DFT results

hafnium(IV) oxide (Pca21), +2.4% equibiaxial strain in (010) | GW (G0W0@PBE) | theoretical band gap 5.99 eV [measured: HfO2 (phase not stated): band gap = 5.6 eV (approximate, gate dielectric)]
Ge3Sn3N8 (P-6) | HSE06@PBE | theoretical band gap 1.71 eV
rutile tin(IV) oxide (P42/mnm) | PBE0@PBE | theoretical band gap 3.41 eV [measured: band gap = 3.5 eV (approximate)]
AlCu (Pm-3m), on the lattice of TiCu | LAK | theoretical band gap 0.00 eV [measured: unstrained AlCu (body-centered orthorhombic): band gap = 0 eV (metallic, no gap)]